[HSE06 ΔSCF] pseudomorphic Al0.25Ga0.75As/GaAs(001), Al atom (bonded to 4 As at 2.45 Å; 6.4 Å into the Al0.25Ga0.75As from the interface) in a stack (remark: atoms' shifts narrowly missed their lab check; one small model of the interface; the alloy is an ordered stand-in; the frozen core made Al's shifts 12% off in test molecules): Al 2p BE shift (reference: mean peak position inside the Al0.25Ga0.75As) = 0.00 eV
[ωB97M-V/SMD//B3LYP-D4 with 12 explicit outer waters] [ZnF3(H2O)2]- in aqueous media, trigonal bipyramidal, singlet: total intrinsic atomic orbital (IAO) charge on the outer waters = -0.26 e
[r2SCAN meta-GGA] InGaZnO4 (space group R3m) doped with 3.1×10²¹ cm⁻³ Ge on 25% of the Zn sites, crystal with Ga and Zn in separate layers, periodic array of neutral dopants, at the undoped r2SCAN lattice, no spin-orbit coupling (remark: not checked against measurements): cell volume times rms matrix element of the dopant potential between conduction states separated by 1.12 Å⁻¹ and lying 2.69 eV from the band edge = 58 eV Å³
[optB88-vdW//rev-vdW-DF2] the reaction Ru(CH3C(O)CHC(CH2)O)(acac)* → Ru(acac)* + CH3C(O)CHC(CH2)O* on Ru(10-15), acac: acetylacetonate (remark: this method puts whole depositions too far uphill): reaction energy for separately adsorbed reactants and products = -0.17 eV
[DD-RSH-CAM] ordered Hf0.5Zr0.5O2 (Cmmm), gadolinium at the zirconium position (GdZr) (remark: a lower state may be missing; a further charge may be stable; this method missed its lab check): lowest value of q among the stable charge states = -1 e
[ωB97M-V//ωB97X-D3(BJ)] gas-phase dissociative ionization e⁻ + BCl(NEt2) → BCl + NEt2⁺ (rearranged) + 2 e⁻ (remark: not checked against measurements): thermochemical threshold at 0 K = 8.61 eV
[r²SCAN + harmonic transition-state theory] titanium(III) nitride (Fm-3m), F_{i} diffusion, under 1 bar of F2, as if the solution stayed dilute and no compound formed (remark: not checked against measurements): log₁₀ of the permeability Φ (atoms m⁻¹ s⁻¹) at 100 °C = -29.2, log₁₀ of the permeability Φ (atoms m⁻¹ s⁻¹) at 400 °C = -8.1, log₁₀ of the permeability Φ (atoms m⁻¹ s⁻¹) at 800 °C = 1.8
[r²SCAN+rVV10] free-standing (001) slab of monoclinic (P21/c) HfO2 with 5 cation layers, bare (remark: not checked against measurements; the k-mesh can miss a band edge): ionisation energy (mean of both faces) = 7.39 eV, average electron affinity (EA) of the top and bottom surfaces = 3.21 eV, calculated bandgap (counting any surface states) = 4.18 eV
[r2SCAN meta-GGA] low quartz (silicon(IV) oxide), hydrogen at an interstitial site adjacent to carbon at the oxygen position (H_{i}–C_{O}), charge +1 (remark: such values missed their lab check; the frozen core may make Si's shifts 10 to 20% too large): defect-induced change in the 2p binding energy of one silicon atom 2.1 Å from the center of the defect (initial-state model, relative to the perfect crystal) = 1.08 eV, defect-induced change in the 2p binding energy of one silicon atom 2.2 Å from the center of the defect (initial-state model, relative to the perfect crystal) = 1.01 eV, defect-induced change in the 2p binding energy of one silicon atom 3.1 Å from the center of the defect (initial-state model, relative to the perfect crystal) = 0.87 eV, defect-induced change in the 2p binding energy of one silicon atom 3.4 Å from the center of the defect (initial-state model, relative to the perfect crystal) = 0.78 eV
[DFT (PBEsol)] scandium-doped wurtzite AlN (20.8% of cation sites), stress-free, one quasi-random Al38Sc10N48 cell: static dielectric constant perpendicular to c at fixed strain = 9.37, ε_33^S (static) = 12.13
[LAK on r²SCAN geometries] amorphous In-Ga-Zn oxide (In:Ga:Zn = 5:1:6), O atom (bonded to 2 In and 2 Zn at 1.97 to 2.41 Å), defect-free, quenched sample 4 (remark: such values missed their lab check; a learned potential made the glass): NQCC C_Q for ¹⁷O = 3.08 MHz
[LAK] eta-AuSn4 (Ccce), r2SCAN structure, axes c < a < b: Sharvin conductance per unit area through the (111) plane = 0.498 ×10¹⁵ S/m²
[PBEsol + Boltzmann transport with a constant mean free path] Lu-Ir-Sn compound LuIrSn (P-62m), r2SCAN structure (remark: the same calculation in r2SCAN missed its lab check; a component's sign depends on the scattering that is assumed; so anisotropic that a polycrystal's value can lie far from the mean): ordinary Hall coefficient R_0 at 295 K in a weak field parallel to a (negative for electron-like carriers) = -0.771 ×10⁻¹⁰ m³/C, ordinary Hall coefficient R_0 in the low-field limit (T = 295 K, H ∥ c, negative for electrons) = 15.1 ×10⁻¹⁰ m³/C, orientation-averaged normal Hall coefficient at 295 K (low field, negative for n-type conduction) = 4.50 ×10⁻¹⁰ m³/C
[transition-state theory on optB88-vdW//r²SCAN+rVV10] amorphous WO3 with 4.1 OH per nm² (a model of tungsten's native oxide), carrying the product of O-H* + MoO2Cl2 → O-MoO2Cl* + HCl, reaction MoO2Cl* + H2 → (MoO2Cl·H2)* (with its H-H bond parted), 1.46 nm² cell, gas at 10 Pa (remark: not checked against measurements; a spin crossing wasn't calculated; one patch of a glass that a learned potential made; the path was followed in a higher electronic state; the precursor's own reaction is doubtful; the product can fall back, so it assumes a further step that takes 1 s; with estimated vibrations): log10(net TOF / s⁻¹) at 150 °C, without competing reactions = -18.1, log10(net TOF / s⁻¹) at 250 °C, without competing reactions = -14.2, log10(net TOF / s⁻¹) at 350 °C, without competing reactions = -12.6, log10(net TOF / s⁻¹) at 450 °C, without competing reactions = -12.3
[HSE06 hybrid DFT] an As dangling bond (backed by one As, one Ga and one In) near the interface of Al2O3 on As-terminated In0.5Ga0.5As(001), 1.3 Å into the In0.5Ga0.5As from interface 1, the upper As-terminated (001) face of In0.5Ga0.5As against Al2O3, total charge 0, reaction: As-H + H2O → As-OH + H2 (remark: one path at one site in one model; an end point may not be fully relaxed; not checked against measurements): energy of the final state relative to the initial state = 0.56 eV
[r²SCAN+rVV10] otherwise hydrogen-covered germanium (110) surface, reaction Si4H10(g) → Si2H5* + Si2H5* (dissociative adsorption) at two bonded surface atoms (bare Ge and bare Ge), 1.36 nm² cell: interatomic distance of the shorter of the two new Si-Ge bonds after the reaction = 2.40 Å, length of the longer of the two newly formed Si–Ge bonds in the product = 2.41 Å
[r²SCAN ΔSCF on r²SCAN+rVV10 geometries] clean, distorted cubic TaN(100) surface, C atom (in C3H9Si; bonded to 3 H and Si; one of 3 alike) of reacted SiMe3(NMe2) (split into C3H9Si (on N) and C2H6N (on Ta)), coverage 0.65 per nm² (remark: not checked against measurements; the thin slab distorts; the surface is metastable, as it has a lower form; the slab is probably too thin, so it may be 0.4 eV off; other products may be lower): C 1s core-level shift vs. C bound to 3 H and Si in gas-phase DMATMS after adding the work function of the adsorbate-free surface = -1.28 eV, C 1s BE shift (initial-state only, adsorbate-free surface WF added, vs. C bound to 3 H and Si in TMSDMA gas) = 0.72 eV, ΔBE_final(C 1s) (screening term, vs C bonded to 3 H and Si in gas-phase Me3SiNMe2, adsorbate-free surface WF added) = -2.00 eV
[PBEsol on r²SCAN geometries] rhenium (P63/mmc), cobalt diffusion via vacancies, on Re's site, paired with a vacancy of Re (remark: not checked against measurements): migration energy along [001] = 2.07 eV, E_m (3D), upper bound = 2.14 eV, maximum saddle-point energy of the dopant-moving jumps, with the lowest dopant–vacancy pair as zero = 2.14 eV, vacancy–solute binding energy, positive for attraction = 0.09 eV
[harmonic transition-state theory on r²SCAN+rVV10//rev-vdW-DF2] surface reaction Al(N(CH3)2)(CH3)(ads) → Al(CH3)(ads) + N(CH3)2(ads) on Al-terminated γ-TiAl(110) (remark: the same calculation in rev-vdW-DF2 missed its lab check on barriers; the slab's lower magnetic state isn't used): log₁₀ of the forward rate constant k_f (s⁻¹) at 200 °C = 4.9, log₁₀ of the forward rate constant k_f (s⁻¹) at 300 °C = 6.3, log₁₀ of the forward rate constant k_f (s⁻¹) at 400 °C = 7.4, log10 of the reverse rate coefficient in s⁻¹ per surface site at 300 °C, for unit coverages of the reacting species = 7.9
[r²SCAN ΔSCF on HSE06+D3(BJ) geometries] SiO2 (amorphous) on MoS2 (monolayer), O atom (bonded to 2 Si at 1.62 to 1.63 Å with an angle of 132°; 7.5 Å into the amorphous SiO2 from the interface) in a stack (remark: atoms' shifts narrowly missed their lab check; one small model of the interface): ΔBE(O 1s) vs. the amorphous SiO2 interior mean = 0.14 eV
[rev-vdW-DF2] pristine anatase TiO2(101), ordered monolayer of the amine C10H6F17N (R-NH2 → RNH2*, R = 1H,1H,2H,2H-perfluorodecyl), 2.58 molecules per nm², 1 per cell: count of tail torsion angles in the gauche state = 0 per cell, ⟨N_bonds⟩ (molecule–surface) = 1 per molecule, adsorbate–substrate bond distance r(N–Ti) = 2.29 Å
[PBEsol ΔSCF on HSE06 geometries] amorphous Al2O3 on amorphous InGaZnO4, In atom (bonded to 5 O at 2.05 to 2.32 Å; 6.9 Å into the amorphous InGaZnO4 from the interface) in a stack (remark: atoms' shifts narrowly missed their lab check; one small model of the interface): ΔBE(In 3d) vs. the amorphous InGaZnO4 interior mean = -0.03 eV, In 3d BE shift due to initial-state effects, relative to the average BE inside the a-InGaZnO4 layer = -0.03 eV, final-state contribution to the In 3d core-level shift relative to the mean line inside the amorphous InGaZnO4 = 0.00 eV
[r²SCAN on r²SCAN+rVV10 geometries] Si(100)-(2×1), with one F on each dimer atom, C atom (in C5H5N; bonded to H and 2 C; one of 3 alike) of reacted pyridine (inserted into a surface Si-Si bond), coverage 0.85 per nm² (remark: other products may be lower): ground-state QTAIM charge of C = -0.07 e, q_Bader(C) with the core hole (hole charge included) = -1.22 e, ΔN_Bader of the adsorbate (core-hole state minus ground state, overestimates charge transfer) = 0.30, max–min spread in initial-state C 1s chemical shifts among like atoms = 0.22 eV
[ωB97M-V//ωB97X-D3(BJ)] gas-phase ion-pair formation e⁻ + MoCp(CO)2 → Mo(CO)2⁺ + Cp⁻ + e⁻ (remark: not checked against measurements; far from the other functionals): thermochemical threshold at 0 K = 9.32 eV
[r²SCAN + defect scattering theory] copper dialuminide (I4/mcm), iridium at the copper position (IrCu) (remark: not checked against measurements): average residual resistivity per at.% over crystal directions, dilute limit = 5.17 μΩ cm per at.%, dilute-limit defect resistivity per at.% for current along a = 5.16 μΩ cm per at.%, dilute-limit defect resistivity per at.% for current along c = 5.19 μΩ cm per at.%
[r²SCAN+rVV10] a free-standing (101) film of 5 cation layers cut from tetragonal (P42/nmc) ZrO2, indexed on a 3.6 × 3.6 × 5.2 Å cell, 2×1 cell, bare (remark: not checked against measurements): distance between cation planes 1 and 2, counting inward from the surface (average of top and bottom faces) = 2.905 Å, distance between cation planes 2 and 3, counting inward from the surface (average of top and bottom faces) = 2.948 Å
[HSE06 hybrid DFT] Mo adatom on freestanding monolayer 1T-PtS2 (remark: the same atoms are lower as another defect; not checked against measurements): binding energy of the free neutral atom to the sheet (positive if bound) = 2.44 eV
[HSE06 on r²SCAN geometries] aluminum monophosphide (F-43m), perfect dislocation with an angle of 60° between Burgers vector and line direction, Burgers vector 1/2⟨110⟩, line along ⟨110⟩, glide plane (111), core structure: glide set, with a 5/7 ring and a single period, dipole array with cores 19 Å apart (remark: not checked against measurements): E/L (core + elastic), Al/P core average = 1.127 eV/Å
[r²SCAN-D4//ωB97X-D3(BJ)] product complex of the gas-phase protolysis Ir(acac)(CO)2 + H2O2 → Ir(OOH)(CO)2 + Hacac, singlet; Hacac: acetylacetone (enol), acac: acetylacetonate (remark: not checked against measurements): enthalpy relative to the separated reactants at 298 K = 20.4 kJ mol⁻¹
[r2SCAN meta-GGA] InGaZnO4 in a low-density amorphous state at 4.75 g/cm³, O atom (bonded to 3 In and 1 Ga at 1.88 to 2.64 Å), defect-free, quenched sample 6 (remark: such values missed their lab check; a learned potential made the glass): NQCC C_Q for ¹⁷O = 1.33 MHz, asymmetry η_Q of the quadrupole coupling tensor = 0.66
[scalar-relativistic ωB97M-V] isolated system of one neutral gallium atom and one neutral tin atom, lowest electronic state found, spin-unrestricted (remark: unlike r2SCAN's): net unpaired electron count at an internuclear distance of 0.35 Å = 3
[r²SCAN-D4//ωB97X-D3(BJ)] splitting of LiI(g) into atomic lithium and atomic iodine (remark: not checked against measurements): bond dissociation energy D_0 = 3.47 eV